- trigonal HfSnS4 in P3m1, No. 156, under biaxial strain of +0.75% in the (0001) plane: MACE-MPA-0+D3(BJ) (machine-learned potential) volume 22.1 Å³/atom